DFT results

Task: estimate the DFT-LDA result for Mo2S4Se2W (Cm) (+1.5% uniaxial strain along [010]).
Answer: calculated Eg^dir 1.190 eV

Task: estimate the MACE-MPA-0 (machine-learned potential) result for Pd4SiGe (P-6m2) (at 3 GPa).
Answer: volume 14.6 Å³ per atom

Q: What does r²SCAN give for Zn3Sb2 (P42/nmc)?
A: The electronic density of states near the Fermi level (within about 0.4 eV) is 0.095 states/eV per atom.

Task: estimate the MACE-MPA-0 (machine-learned potential) result for Ti3Co3Ge2Si (P-6).
Answer: formation enthalpy -0.66 eV per atom

Task: estimate the DFT-LDA result for ordered ReS0.75Te1.25 (P3m1).
Answer: volume 20.6 Å³ per atom

Task: estimate the GGA-PBE result for AlGa6Sb7 (R3m) (+1.6% uniaxial strain along [0001]).
Answer: energy difference ΔE with respect to the unstrained lattice 1.939 meV atom⁻¹ and applied uniaxial stress (σ > 0 for tension) 1.365 GPa

Task: estimate the r²SCAN result for NbSi6Ta2 (C222) (-1.5% biaxial strain in the (001) plane).
Answer: a 4.714 Å, b-axis lattice constant 8.166 Å, unit-cell edge length c 6.597 Å, volumetric mass density 8.152 g/cm³, mean NN distance 2.568 Å and minimum distance from Ta to its nearest neighbors 2.601 Å

Q: What does GGA-PBE give for CoO2Zn (P3m1) (spins ferromagnetic)?
A: The formation enthalpy is -1.07 eV per atom.

Task: estimate the MACE-MPA-0 (machine-learned potential) result for bromellite (beryllium oxide) (+0.8% biaxial strain in the (10-10) plane).
Answer: lowest optical-branch frequency at the BZ center (negative for an imaginary mode) 302.7 cm^-1

Task: estimate the PET-MAD-S 1.6+D3(BJ) (machine-learned potential) result for InGa5P5As (P3m1) (+2% uniaxial strain along [0001]).
Answer: volume 21.5 Å³ per atom

Q: What does GGA-PBEsol give for CdS2SeZn2 (Imm2) (remark: doubtful)?
A: The ε(0) is 10.0.

Task: estimate the r²SCAN result for B3InN4 (P-6m2).
Answer: electronic density of states near the Fermi level (within about 0.2 eV) 0.081 states/eV per atom

Task: estimate the MACE-MPA-0 (machine-learned potential) result for Bi2LaLiO7 (I-4m2) (remark: without LO-TO splitting).
Answer: maximum zone-center phonon frequency (no LO-TO splitting) 586 cm^-1

Task: estimate the PET-MAD-S 1.6 (machine-learned potential) result for tiemannite (mercury selenide) (-1.2% biaxial strain in the (111) plane).
Answer: lowest optical-branch frequency at the BZ center (negative for an imaginary mode) 113.1 cm^-1

Task: estimate the GGA-PBEsol result for AlIn3N6Sc2 (Fmmm) (Fmmm order with 50% unlike pairs) (remark: doubtful: it includes the strain energy of another functional's geometry).
Answer: total energy with respect to the Pmmm-ordered phase -6.099 meV atom⁻¹

Q: What does GGA-PBE give for As2In4NP (Cm)?
A: The formation enthalpy is -0.05 eV per atom.